Simulation summary

* C15 ZrW2, neutral vacancy on the zirconium sublattice, 24-atom supercell: PBE D(E) averaged from about 0.4 eV below to about 0.4 eV above E_F 0.769 states/eV per atom
* manganese chromium iridium silicide (MnCrIr6Si8) (No. 146): r2SCAN D(E) averaged from about 0.4 eV below to about 0.4 eV above E_F 0.387 states/eV per atom, near-E_F spin polarization -18.14 %, largest local spin magnetic moment μ_spin 2.205 μ_B
* nickel silicide (Ni7Si4) (No. 187): rSCAN (remark: doubtful: the average over energy may be far from the value at the Fermi level itself, and can even change the other way) D(E) averaged from about 0.4 eV below to about 0.4 eV above E_F 0.461 states/eV per atom
* Ru-Ni compound Ru3Ni (No. 187), iron incorporated on the nickel sublattice, +1% (0001) epitaxial strain, dopant fraction 1/9: r2SCAN D(E) averaged from about 0.4 eV below to about 0.4 eV above E_F 0.969 states/eV per atom, near-E_F spin polarization -11.56 %, net μ_spin per cell 5.758 μ_B, largest local spin magnetic moment μ_spin 3.140 μ_B
* TaWSi4 (C2/m), Nb substituting for W, 25% Nb: PBEsol D(E) averaged from about 0.4 eV below to about 0.4 eV above E_F 0.249 states/eV per atom
* platinum nickel germanide (PtNiGe2) (No. 31), (100) facet, 3.6 Å thick film: PBEsol D(E) averaged from about 0.4 eV below to about 0.4 eV above E_F 0.492 states/eV per atom
* ZrPtGe2 (Pmn21), neutral Pt vacancy, 32-atom cell: PBEsol D(E) averaged from about 0.4 eV below to about 0.4 eV above E_F 0.383 states/eV per atom
* Fe (No. 139), substitutional aluminum, site fraction 1/32: PBE D(E) averaged from about 0.4 eV below to about 0.4 eV above E_F 1.260 states/eV per atom, near-E_F spin polarization -0.86 %, net μ_spin per cell 2.456 μ_B, largest local spin magnetic moment μ_spin 1.704 μ_B
* hexagonal ReB2, neutral boron-on-rhenium antisite, 54-atom supercell: r2SCAN D(E) averaged from about 0.4 eV below to about 0.4 eV above E_F 0.202 states/eV per atom
* NaCl-type HfC, oxygen incorporated on the carbon sublattice, site fraction 1/16: LDA D(E) averaged from about 0.4 eV below to about 0.4 eV above E_F 0.172 states/eV per atom
* Mg5S4Te (R-3m), neutral Cu interstitial, 30-atom cell: PBEsol D(E) averaged from about 0.4 eV below to about 0.4 eV above E_F 0.095 states/eV per atom
* W-Cu compound WCu (No. 129): PBEsol D(E) averaged from about 0.4 eV below to about 0.4 eV above E_F 0.656 states/eV per atom
* Ca2GaSn (Amm2), neutral Ga-on-Sn antisite, 28-atom cell: PBE D(E) averaged from about 0.4 eV below to about 0.4 eV above E_F 0.440 states/eV per atom
* Si3C2Ge (I-4m2), P substituting for C, 1 in 10: r2SCAN D(E) averaged from about 0.4 eV below to about 0.4 eV above E_F 0.177 states/eV per atom
* rock-salt InP: RPBE (remark: doubtful) D(E) averaged from about 0.4 eV below to about 0.4 eV above E_F 0.475 states/eV per atom
* In2CO (No. 160), neutral vacancy on the indium sublattice (next to 1 C and 3 O), 28-atom supercell: r²SCAN+D3(BJ)-ATM D(E) averaged from about 0.4 eV below to about 0.4 eV above E_F 0.241 states/eV per atom